Simulation summary

Task: estimate the r²SCAN result for Al2O3 covered by Zr3Lu (remark: a learned potential made the glass; this method failed a lab check: effective work function on HfO₂).
Answer: eWF 3.706 eV

Q: What does r²SCAN give for a LaZn5 contact to AlSb(001)?
A: The γ_int is 0.14 J m⁻².

Q: What does HSE06 + spin-orbit coupling give for the GaAs1−xPx (x = 0.125)–GaAs heterointerface (substrate: GaAs(001))?
A: The conduction band step from GaAs0.875P0.125 to GaAs is -0.064 eV, the valence band step from GaAs to GaAs0.875P0.125 is -0.032 eV, the theoretical band gap E_g of GaAs0.875P0.125 is 1.401 eV and the theoretical band gap E_g of GaAs is 1.304 eV.

Q: What does r2SCAN+rVV10 with HSE06 band edges give for InSe(0001) [P63/mmc]/SiO2(001) [P41212]?
A: The valence band step from SiO2 to InSe is 3.14 eV and the conduction band step from SiO2 to InSe is -3.29 eV.

Q: What does r²SCAN give for Y3Si5 on Si(111), with segregated Ge?
A: The γ_int is 0.20 J m⁻².

Task: estimate the r2SCAN+rVV10 with HSE06 band edges result for cubic YMg(110)/orthorhombic P(010) (remark: this method failed a lab check: a barrier's change between two metals on one substrate).
Answer: n-type Schottky barrier 0.24 eV and p-type Schottky barrier 0.15 eV

Task: estimate the r2SCAN+rVV10 with HSE06 band edges result for Rh(001) on HfO2(−111) (baddeleyite structure).
Answer: n-type Schottky barrier 2.51 eV

Q: What does r2SCAN+rVV10 give for Au(111) on NiGe(111) (MnP structure)?
A: The work of separation is 2.06 J m⁻², the W_ad (capped at 2γ_metal) is 2.06 J m⁻², the contact angle is 47 deg and the metal–substrate distance is 2.10 Å.

Task: estimate the r²SCAN result for a ZrRu contact to c-BN(001).
Answer: γ_int 3.06 J m⁻²

Q: What does HSE06 + spin-orbit coupling give for the Ge–GaAs1−xPx (x = 0.0625) heterointerface (substrate: GaAs(110)) (remark: this method failed a lab check: barrier for electrons)?
A: The conduction band step from Ge to GaAs0.9375P0.0625 is 0.035 eV.

Q: What does r2SCAN with HSE06 band edges give for an Au2Ga contact to F-terminated diamond(100) (remark: this method failed its lab check)?
A: The n-type Schottky barrier is 1.52 eV and the p-type Schottky barrier is 3.77 eV.

Task: estimate the r2SCAN+rVV10 result for a film of 1T-PdTe2(0001) on orthorhombic PbO(100).
Answer: shortest interatomic distance across the interface 3.69 Å and potential step due to the interface dipole 0.61 eV

Task: estimate the r2SCAN+rVV10 result for a film of hexagonal AlN(11-20) on HfO2(010) [Pbca].
Answer: work of separation 4.75 J m⁻², shortest interatomic distance across the interface 1.76 Å and potential step due to the interface dipole -0.91 eV

Task: estimate the r2SCAN+rVV10 result for double-layer TiTeSe.
Answer: interfacial normal stiffness 59.1 GPa/nm, k_s 19.4 GPa/nm and gap between the layers' outermost nuclei 3.234 Å

Q: What does r2SCAN+rVV10 with HSE06 band edges give for R-3m CuGaO2(01-12) on Fd-3m ZnGa2O4(100)?
A: The valence band step from ZnGa2O4 to CuGaO2 is 3.48 eV and the conduction band step from ZnGa2O4 to CuGaO2 is 1.50 eV.

Q: What does r2SCAN+rVV10 give for a film of cubic InSb(110) on tetragonal HgCdTe2(100) [zincblende (110)], coincidence cell 4?
A: The work of separation is 0.44 J m⁻², the shortest interatomic distance across the interface is 2.65 Å and the interface dipole barrier is -0.15 eV.